Calculated properties

When the Zn_i defect in beta-trisilicon tetranitride is calculated with r2SCAN with HSE06 band edges (remark: a lower state may be missing; the host's gap may be too narrow), the (2+/+) level relative to the valence band maximum is 2.46 eV, the (2+/+) level's depth below the conduction band minimum is 3.31 eV, the (+/0) level relative to the valence band maximum is 3.04 eV, the (+/0) level's depth below the conduction band minimum is 2.72 eV, the (0/2−) level relative to the valence band maximum is 5.24 eV and the (0/2−) level's depth below the conduction band minimum is 0.53 eV.
We ran HSE06 on interstitial B in monoclinic As2Se3 in P21/c (remark: a charge may not be stable; a lower state may be missing; this method missed its lab check) and found that its (3+/+) level relative to the valence band maximum is 0.18 eV and its (3+/+) level's depth below the conduction band minimum is 1.88 eV.
We ran HSE06 on a vacancy of O in rhombohedral LaAlO3 in R-3c (in its lowest form at each charge) (remark: not checked against measurements) and found that its (2+/+) level relative to the valence band maximum is 3.52 eV.
When B on Mg's site in MgAl2O4 spinel in Fd-3m is calculated with HSE06 (remark: a lower state may be missing; a charge may not be stable; the host's gap may be too narrow; this method missed its lab check), the (+/0) level relative to the valence band maximum is 6.77 eV, the (+/0) level's depth below the conduction band minimum is 0.42 eV, the (0/−) level relative to the valence band maximum is 6.80 eV and the (0/−) level's depth below the conduction band minimum is 0.39 eV.
We ran DD-PBE0 on r2SCAN geometries on a single In impurity atom in H-free SiOC glass with 9% C (averaged over the lowest-energy site in each cell) (remark: not checked against measurements; the glass is a bond-switching model; a charge between them is left out, as it didn't stay on the guest) and found that its (3+/+) level relative to the valence band maximum is 1.35 eV.
We ran r2SCAN with HSE06 band edges on Ca on Hf's site in HfO2 in P42/nmc (remark: the host's gap may be too narrow; the carriers probably lie mostly on the host's atoms) and found that its (0/2−) level relative to the valence band maximum is 1.24 eV and its (0/2−) level's depth below the conduction band minimum is 5.12 eV.
When the W_Cd defect in wurtzite cadmium(II) sulfide is calculated with DD-RSH-CAM (remark: spin-orbit coupling matters here, and is left out; not converged with the cell's size; less sure for a partly filled d or f shell), the (+/0) level relative to the valence band maximum is 2.76 eV and the (+/0) level's depth below the conduction band minimum is 0.05 eV.
We ran r2SCAN+rVV10 on vacancy–substitutional complex V_Se–Cr_Mo in a freestanding 2H-MoSe2 sheet (remark: such values missed their lab check) and found that its (−/2−) level relative to the valence band maximum is 2.12 eV, its (−/2−) level's depth below the conduction band minimum is -0.55 eV and its position of the -1/-2 defect transition level relative to E_vac is -3.46 eV.